Calculated properties

At the r2SCAN+rVV10 level, ZrO2:Ti (6.25 cat%) in the monoclinic P21/c phase (polar-phase (001) in-plane lattice, ε∥ = 0%, this phase in its lowest-energy epitaxial orientation, single quasirandom Zr30Ti2O64 supercell) (remark: not checked against measurements) shows an energy relative to the polar o-phase (Pca2_1) film of -31.9 meV per formula unit.
According to r2SCAN+rVV10, Ba-substituted Pbca ZrO2 (antipolar orthorhombic), Ba/(all cations) = 3.12%, compensating O vacancy site fraction = 1.56% (polar-phase (111) in-plane lattice, ε∥ = +3%, this phase in its lowest-energy epitaxial orientation, single quasirandom Zr31BaO63 supercell) (remark: not checked against measurements) has an energy relative to the polar o-phase (Pca2_1) film of 6.0 meV per formula unit.
According to r2SCAN+rVV10, polar orthorhombic (Pca21) Hf0.5Zr0.5O2 with Ca on 3.12% of the cation sites and compensating vacancies on 1.56% of the O sites (clamped to the polar phase's (111) plane at -2% biaxial strain, in its own lowest orientation, one quasi-random Zr16Hf15CaO63 cell) (remark: not checked against measurements) has an energy relative to the polar o-phase (Pca2_1) film of 0.0 meV per formula unit.
At the r²SCAN level, Mg-doped monoclinic HfO2 (P21/c) with Mg on 3.12% of cation sites and charge-compensating vacancies on 1.56% of O sites (polar-phase (111) in-plane lattice, ε∥ = +2%, this phase in its lowest-energy epitaxial orientation, single quasirandom Hf31MgO63 supercell) (remark: not checked against measurements) shows an energy relative to the polar o-phase (Pca2_1) film of -17.4 meV per formula unit.
According to GGA-PBEsol, La-doped, O-deficient tetragonal Hf0.5Zr0.5O2 (P42/nmc) with La on 6.25% of cation sites and compensating vacancies on 1.56% of O sites (polar-phase (111) in-plane lattice, ε∥ = +2%, this phase in its lowest-energy epitaxial orientation, single quasirandom Hf15Zr15La2O63 supercell) (remark: the same calculation in r2SCAN+rVV10 missed its lab check; the tetragonal cell is distorted, and is tetragonal only on average) has an energy relative to the polar o-phase (Pca2_1) film of 3.0 meV per formula unit.
At the RPA@r2SCAN on r2SCAN+rVV10 geometries level, P42/nmc-phase HfO2 (tetragonal) (pinned to the (001) surface mesh of the polar phase at 0% biaxial strain, own lowest-energy film orientation) (remark: the same calculation in r2SCAN+rVV10 missed its lab check) shows an energy relative to the polar o-phase (Pca2_1) film of 83.0 meV per formula unit.
According to r2SCAN+rVV10, polar orthorhombic (Pca21) HfO2 with Sr on 3.12% of the cation sites and compensating vacancies on 1.56% of the O sites (polar-phase (001) in-plane lattice, ε∥ = +3%, this phase in its lowest-energy epitaxial orientation, single quasirandom Hf31SrO63 supercell) (remark: not checked against measurements) has an energy relative to the polar o-phase (Pca2_1) film of -27.6 meV per formula unit.
At the r²SCAN level, Sc-doped, O-deficient tetragonal Hf0.5Zr0.5O2 (P42/nmc) with Sc on 6.25% of cation sites and compensating vacancies on 1.56% of O sites (polar-phase (001) in-plane lattice, ε∥ = 0%, this phase in its lowest-energy epitaxial orientation, single quasirandom Hf15Zr15Sc2O63 supercell) (remark: the same calculation in r2SCAN+rVV10 missed its lab check) shows an energy relative to the polar o-phase (Pca2_1) film of 43.3 meV per formula unit.
At the HSE06 on r2SCAN+rVV10 geometries level, Al-doped, O-deficient tetragonal HfO2 (P42/nmc) with Al on 6.25% of cation sites and compensating vacancies on 1.56% of O sites (polar-phase (001) in-plane lattice, ε∥ = -1%, this phase in its lowest-energy epitaxial orientation, single quasirandom Hf30Al2O63 supercell) (remark: the same calculation in r2SCAN+rVV10 missed its lab check; the tetragonal cell is distorted, and is tetragonal only on average) shows an energy relative to the polar o-phase (Pca2_1) film of 21.1 meV per formula unit.
According to r2SCAN+rVV10, Ce-substituted Pca2₁ HfO2, 6.25% of cation sites (polar-phase (111) in-plane lattice, ε∥ = -2%, this phase in its lowest-energy epitaxial orientation, single quasirandom Hf30Ce2O64 supercell) (remark: not checked against measurements) has an energy relative to the polar o-phase (Pca2_1) film of -0.3 meV per formula unit.
At the r²SCAN level, Ti-doped orthorhombic Pbcn HfO2 with 6.25% of cation sites doped (polar-phase (111) in-plane lattice, ε∥ = +1%, this phase in its lowest-energy epitaxial orientation, single quasirandom Hf30Ti2O64 supercell) (remark: not checked against measurements) shows an energy relative to the polar o-phase (Pca2_1) film of 22.4 meV per formula unit.
According to GGA-PBEsol, Ba-substituted Pbca HfO2 (antipolar orthorhombic), Ba/(all cations) = 3.12%, compensating O vacancy site fraction = 1.56% (polar-phase (001) in-plane lattice, ε∥ = 0%, this phase in its lowest-energy epitaxial orientation, single quasirandom Hf31BaO63 supercell) (remark: not checked against measurements) has an energy relative to the polar o-phase (Pca2_1) film of -16.2 meV per formula unit.
At the DFT-LDA level, Hf0.5Zr0.5O2:Ce (6.25 cat%) in the monoclinic P21/c phase (polar-phase (001) in-plane lattice, ε∥ = -3%, this phase in its lowest-energy epitaxial orientation, single quasirandom Hf15Zr15Ce2O64 supercell) (remark: not checked against measurements) shows an energy relative to the polar o-phase (Pca2_1) film of -15.3 meV per formula unit.
According to GGA-PBEsol, polar orthorhombic (Pca21) Hf0.5Zr0.5O2 with Gd on 6.25% of the cation sites and compensating vacancies on 1.56% of the O sites (polar-phase (111) in-plane lattice, ε∥ = +2%, this phase in its lowest-energy epitaxial orientation, single quasirandom Hf15Zr15Gd2O63 supercell) (remark: not checked against measurements) has an energy relative to the polar o-phase (Pca2_1) film of 0.0 meV per formula unit.
At the r2SCAN+rVV10 level, Ce-doped tetragonal ZrO2 (P42/nmc) with 6.25% of the cation sites substituted (polar-phase (111) in-plane lattice, ε∥ = -2%, this phase in its lowest-energy epitaxial orientation, single quasirandom Zr30Ce2O64 supercell) (remark: this method missed its lab check) shows an energy relative to the polar o-phase (Pca2_1) film of -0.9 meV per formula unit.
At the r2SCAN+rVV10 level, polar orthorhombic (Pca21) ZrO2 (clamped to the polar phase's (001) plane at -1% biaxial strain, in its own lowest orientation) (remark: not checked against measurements) shows an energy relative to the polar o-phase (Pca2_1) film of 0.0 meV per formula unit.